Simulation summary

crystal	symmetry	system	method	computed min. direct gap [eV]	expt.
Pb2ZrSnO6	P4mm, tetragonal	-	DFT (PBEsol)	2.535	-
SnO2	P4_12_12, tetragonal	P = 6 GPa	PBE0@PBE	3.474	SnO2 (tetragonal, P42/mnm) at ambient pressure: band gap 3.6 eV
GaInAlN3	Imm2, orthorhombic	constrained to the ScInAlN3 lattice	DFT-LDA	0.845	-
RbNaH2O2	Pm	-	mBJ	6.605	-